[r2SCAN meta-GGA] Ni4NbZrSi4 (Cmmm): N(E) within ~0.2 eV of EF = 0.567 states/eV per atom